1. AgAlTe2 in I-42d: PBEsol, harmonic lowest optical phonon at Γ (negative if imaginary) by PBEsol 32 cm⁻¹, highest phonon at Γ without the LO shift by PBEsol 311 cm⁻¹, lowest phonon among the waves that double the cell (negative if imaginary) by PBEsol 28 cm⁻¹, most imaginary phonon (negative, or 0 if there is none) by PBEsol 0 cm⁻¹, highest phonon by PBEsol 327 cm⁻¹, mean phonon frequency by PBEsol 143 cm⁻¹
2. tetragonal beryllium zinc tin arsenide BeZnSn2As4 in I-4, #82: PBEsol, harmonic lowest optical phonon at Γ (negative if imaginary) by PBEsol 68 cm⁻¹, highest phonon at Γ without the LO shift by PBEsol 513 cm⁻¹, lowest phonon among the waves that double the cell (negative if imaginary) by PBEsol 50 cm⁻¹, most imaginary phonon (negative, or 0 if there is none) by PBEsol 0 cm⁻¹, highest phonon by PBEsol 517 cm⁻¹, mean phonon frequency by PBEsol 194 cm⁻¹
3. ThPtGe in P63mc: PBEsol, harmonic lowest optical phonon at Γ (negative if imaginary) by PBEsol 74 cm⁻¹, highest phonon at Γ without the LO shift by PBEsol 217 cm⁻¹, lowest phonon among the waves that double the cell (negative if imaginary) by PBEsol 38 cm⁻¹, most imaginary phonon (negative, or 0 if there is none) by PBEsol 0 cm⁻¹, top of the phonon spectrum by PBEsol 237 cm⁻¹, mean phonon frequency by PBEsol 118 cm⁻¹
4. Ta2N3 in P-4m2: PBEsol, harmonic lowest optical phonon at Γ (negative if imaginary) by PBEsol 129 cm⁻¹, highest phonon at Γ without the LO shift by PBEsol 786 cm⁻¹, lowest phonon among the waves that double the cell (negative if imaginary) by PBEsol 80 cm⁻¹, most imaginary phonon (negative, or 0 if there is none) by PBEsol 0 cm⁻¹, top of the phonon spectrum by PBEsol 809 cm⁻¹, mean phonon frequency by PBEsol 418 cm⁻¹
5. Na2LiPd3 in R-3m: PBEsol, harmonic lowest optical phonon at Γ (negative if imaginary) by PBEsol 79 cm⁻¹, highest phonon at Γ without the LO shift by PBEsol 423 cm⁻¹, lowest phonon among the waves that double the cell (negative if imaginary) by PBEsol 49 cm⁻¹, most imaginary phonon (negative, or 0 if there is none) by PBEsol 0 cm⁻¹, top of the phonon spectrum by PBEsol 429 cm⁻¹, mean phonon frequency by PBEsol 170 cm⁻¹
6. monoclinic NbO(PO4) in C2/c, #15: PBEsol, harmonic lowest optical phonon at Γ (negative if imaginary) by PBEsol -173 cm⁻¹, highest phonon at Γ without the LO shift by PBEsol 1124 cm⁻¹, lowest phonon among the waves that double the cell (negative if imaginary) by PBEsol -161 cm⁻¹, most imaginary phonon (negative, or 0 if there is none) by PBEsol -173 cm⁻¹, top of the phonon spectrum by PBEsol 1203 cm⁻¹
7. rock-salt NbC in Fm-3m, element: Nb: PBEsol, harmonic lowest optical phonon at Γ (negative if imaginary) by PBEsol 542 cm⁻¹, highest phonon at Γ without the LO shift by PBEsol 542 cm⁻¹, lowest phonon among the waves that double the cell (negative if imaginary) by PBEsol 115 cm⁻¹, most imaginary phonon (negative, or 0 if there is none) by PBEsol 0 cm⁻¹, top of the phonon spectrum by PBEsol 658 cm⁻¹, mean phonon frequency by PBEsol 388 cm⁻¹; vs experiment: zone-centre TO phonon = 17 THz (zone-centre optical mode, TO and LO not distinguished)
8. cubic Pr-Pd-In compound PrPd2In in Fm-3m, #225: PBEsol, harmonic lowest optical phonon at Γ (negative if imaginary) by PBEsol 60 cm⁻¹, highest phonon at Γ without the LO shift by PBEsol 147 cm⁻¹, lowest phonon among the waves that double the cell (negative if imaginary) by PBEsol 18 cm⁻¹, frequency of the most imaginary phonon by PBEsol (negative, or 0 if there is none) -18 cm⁻¹, top of the phonon spectrum by PBEsol 157 cm⁻¹
9. monoclinic lanthanum beryllium oxide La2Be2O5 in C2/c, #15: PBEsol, harmonic lowest optical phonon at Γ (negative if imaginary) by PBEsol 50 cm⁻¹, highest phonon at Γ without the LO shift by PBEsol 818 cm⁻¹, lowest phonon among the waves that double the cell (negative if imaginary) by PBEsol 29 cm⁻¹, most imaginary phonon (negative, or 0 if there is none) by PBEsol 0 cm⁻¹, top of the phonon spectrum by PBEsol 899 cm⁻¹, mean phonon frequency by PBEsol 402 cm⁻¹
10. hexagonal Lu-Au-Al compound LuAuAl in P-62m, #189, element: Au: PBEsol, harmonic lowest optical phonon at Γ (negative if imaginary) by PBEsol 79 cm⁻¹, highest phonon at Γ without the LO shift by PBEsol 282 cm⁻¹, lowest phonon among the waves that double the cell (negative if imaginary) by PBEsol 49 cm⁻¹, most imaginary phonon (negative, or 0 if there is none) by PBEsol 0 cm⁻¹, top of the phonon spectrum by PBEsol 297 cm⁻¹, mean phonon frequency by PBEsol 143 cm⁻¹
11. orthorhombic hafnium titanium molybdenum boride HfTiMoB2 in Amm2, #38: PBEsol, harmonic lowest optical phonon at Γ (negative if imaginary) by PBEsol 160 cm⁻¹, highest phonon at Γ without the LO shift by PBEsol 717 cm⁻¹, lowest phonon among the waves that double the cell (negative if imaginary) by PBEsol 63 cm⁻¹, most imaginary phonon (negative, or 0 if there is none) by PBEsol 0 cm⁻¹, top of the phonon spectrum by PBEsol 733 cm⁻¹, mean phonon frequency by PBEsol 344 cm⁻¹
12. tetragonal potassium magnesium arsenide KMg4As3 in P4/mmm, #123, element: K: PBEsol, harmonic lowest optical phonon at Γ (negative if imaginary) by PBEsol 42 cm⁻¹, highest phonon at Γ without the LO shift by PBEsol 309 cm⁻¹, lowest phonon among the waves that double the cell (negative if imaginary) by PBEsol 8 cm⁻¹, most imaginary phonon (negative, or 0 if there is none) by PBEsol 0 cm⁻¹, top of the phonon spectrum by PBEsol 369 cm⁻¹, mean phonon frequency by PBEsol 173 cm⁻¹
13. L12 YAl3 in Pm-3m, element: Al: PBEsol, harmonic lowest optical phonon at Γ (negative if imaginary) by PBEsol 184 cm⁻¹, highest phonon at Γ without the LO shift by PBEsol 299 cm⁻¹, lowest phonon among the waves that double the cell (negative if imaginary) by PBEsol 108 cm⁻¹, most imaginary phonon (negative, or 0 if there is none) by PBEsol 0 cm⁻¹, top of the phonon spectrum by PBEsol 307 cm⁻¹, mean phonon frequency by PBEsol 213 cm⁻¹
14. KLa2CuTeS3 in Cmcm, element: Cu: PBEsol, harmonic lowest optical phonon at Γ (negative if imaginary) by PBEsol 31 cm⁻¹, highest phonon at Γ without the LO shift by PBEsol 327 cm⁻¹, lowest phonon among the waves that double the cell (negative if imaginary) by PBEsol 21 cm⁻¹, most imaginary phonon (negative, or 0 if there is none) by PBEsol 0 cm⁻¹, top of the phonon spectrum by PBEsol 334 cm⁻¹, mean phonon frequency by PBEsol 143 cm⁻¹
15. tetragonal Sr-Mg-Sn compound SrMg5Sn3 in P4/mmm, #123, element: Sr: PBEsol, harmonic lowest optical phonon at Γ (negative if imaginary) by PBEsol 59 cm⁻¹, highest phonon at Γ without the LO shift by PBEsol 261 cm⁻¹, lowest phonon among the waves that double the cell (negative if imaginary) by PBEsol 25 cm⁻¹, most imaginary phonon (negative, or 0 if there is none) by PBEsol 0 cm⁻¹, top of the phonon spectrum by PBEsol 286 cm⁻¹, mean phonon frequency by PBEsol 138 cm⁻¹
16. tetragonal calcium cadmium nitride CaCdN in P4/nmm, #129: PBEsol, harmonic lowest optical phonon at Γ (negative if imaginary) by PBEsol 72 cm⁻¹, highest phonon at Γ without the LO shift by PBEsol 524 cm⁻¹, lowest phonon among the waves that double the cell (negative if imaginary) by PBEsol 49 cm⁻¹, most imaginary phonon (negative, or 0 if there is none) by PBEsol 0 cm⁻¹, top of the phonon spectrum by PBEsol 524 cm⁻¹, mean phonon frequency by PBEsol 229 cm⁻¹
17. orthorhombic barium copper selenide BaCu4Se3 in Cmcm, #63, element: Cu: PBEsol, harmonic lowest optical phonon at Γ (negative if imaginary) by PBEsol 35 cm⁻¹, highest phonon at Γ without the LO shift by PBEsol 285 cm⁻¹, lowest phonon among the waves that double the cell (negative if imaginary) by PBEsol -8 cm⁻¹, top of the phonon spectrum by PBEsol 291 cm⁻¹
18. cubic calcium lead bromide CaPb3Br8 in Pm-3m, #221: PBEsol, harmonic lowest optical phonon at Γ (negative if imaginary) by PBEsol -11 cm⁻¹, highest phonon at Γ without the LO shift by PBEsol 136 cm⁻¹, lowest phonon among the waves that double the cell (negative if imaginary) by PBEsol 19 cm⁻¹, most imaginary phonon (negative, or 0 if there is none) by PBEsol -11 cm⁻¹, top of the phonon spectrum by PBEsol 166 cm⁻¹
19. hexagonal Ra-Ba compound Ra3Ba in P6_3/mmc, #194: PBEsol, harmonic lowest optical phonon at Γ (negative if imaginary) by PBEsol 24 cm⁻¹, highest phonon at Γ without the LO shift by PBEsol 66 cm⁻¹, lowest phonon among the waves that double the cell (negative if imaginary) by PBEsol 19 cm⁻¹, most imaginary phonon (negative, or 0 if there is none) by PBEsol 0 cm⁻¹, top of the phonon spectrum by PBEsol 68 cm⁻¹, mean phonon frequency by PBEsol 44 cm⁻¹
20. tetragonal KBiOSe in P4/nmm, #129: PBEsol, harmonic lowest optical phonon at Γ (negative if imaginary) by PBEsol 26 cm⁻¹, highest phonon at Γ without the LO shift by PBEsol 600 cm⁻¹, lowest phonon among the waves that double the cell (negative if imaginary) by PBEsol 14 cm⁻¹, most imaginary phonon (negative, or 0 if there is none) by PBEsol 0 cm⁻¹, highest phonon by PBEsol 614 cm⁻¹, mean phonon frequency by PBEsol 148 cm⁻¹
21. monoclinic sodium zirconium nitride NaZr2N3 in C2/m, #12: PBEsol, harmonic lowest optical phonon at Γ (negative if imaginary) by PBEsol -119 cm⁻¹, highest phonon at Γ without the LO shift by PBEsol 630 cm⁻¹, lowest phonon among the waves that double the cell (negative if imaginary) by PBEsol -21 cm⁻¹, most imaginary phonon (negative, or 0 if there is none) by PBEsol -119 cm⁻¹, top of the phonon spectrum by PBEsol 643 cm⁻¹
22. cubic zirconium germanide ZrGe in Fm-3m, #225, element: Ge: PBEsol, harmonic lowest optical phonon at Γ (negative if imaginary) by PBEsol 252 cm⁻¹, highest phonon at Γ without the LO shift by PBEsol 252 cm⁻¹, lowest phonon among the waves that double the cell (negative if imaginary) by PBEsol 98 cm⁻¹, most imaginary phonon (negative, or 0 if there is none) by PBEsol 0 cm⁻¹, top of the phonon spectrum by PBEsol 252 cm⁻¹, mean phonon frequency by PBEsol 181 cm⁻¹
23. rhombohedral ScAlCO in R-3m, #166: PBEsol, harmonic lowest optical phonon at Γ (negative if imaginary) by PBEsol 130 cm⁻¹, highest phonon at Γ without the LO shift by PBEsol 737 cm⁻¹, lowest phonon among the waves that double the cell (negative if imaginary) by PBEsol 75 cm⁻¹, most imaginary phonon (negative, or 0 if there is none) by PBEsol 0 cm⁻¹, top of the phonon spectrum by PBEsol 774 cm⁻¹, mean phonon frequency by PBEsol 410 cm⁻¹
24. Li2FeIO6 in R-3: PBEsol, harmonic lowest optical phonon at Γ (negative if imaginary) by PBEsol 92 cm⁻¹, highest phonon at Γ without the LO shift by PBEsol 593 cm⁻¹, lowest phonon among the waves that double the cell (negative if imaginary) by PBEsol 88 cm⁻¹, most imaginary phonon (negative, or 0 if there is none) by PBEsol 0 cm⁻¹, top of the phonon spectrum by PBEsol 660 cm⁻¹, mean phonon frequency by PBEsol 356 cm⁻¹